Computed values

Within LDA, AlVAs2I2 (Cm) (-3% uniaxial strain along [010]) is found to have a DOS within ~0.2 eV of EF of 0.492 states/eV per atom and a maximum site-projected spin moment of 0.000 μ_B.
Within MS2, Sn2GeGa (Cm) is found to have a DOS within ~0.2 eV of EF of 0.417 states/eV per atom and an average Fermi velocity of 9.513 10⁵ m/s.
Within PBE, the molybdenum cobalt sulfide Mo2CoS4 (C2/m) (-1% biaxial strain in the (010) plane) is found to have a DOS within ~0.2 eV of EF of 0.534 states/eV per atom, a strain-induced change in total energy of 2.471 meV/atom and a ⟨σ∥⟩ (tension positive) of -2.533 GPa.
Within LDA, Zr3Co3GeSi2 (P-6) is found to have a DOS within ~0.2 eV of EF of 0.724 states/eV per atom.